{"formula": "NiAs-type beryllium selenide", "case": "at 4 GPa", "xc": "GGA-PBEsol", "harmonic mean of the directional hole effective masses [m0]": 0.389}
{"formula": "Ga2Al4AsSb5", "sg": "P3m1", "xc": "r²SCAN", "harmonic mean of the directional hole effective masses [m0]": 0.150, "shear modulus (VRH average) [GPa]": 34.68, "E_VRH [GPa]": 86.71, "elastic modulus C11 [GPa]": 109.7, "elastic modulus C12 [GPa]": 34.39}
{"formula": "tetragonal Cs2HfClBr5", "sg": "No. 107", "xc": "TASK", "remark": "doubtful", "harmonic mean of the directional hole effective masses [m0]": 1.765}
{"formula": "CI2Se4", "sg": "Pna21", "case": "at 6 GPa", "xc": "r2SCAN+rVV10", "harmonic mean of the directional hole effective masses [m0]": 1.378}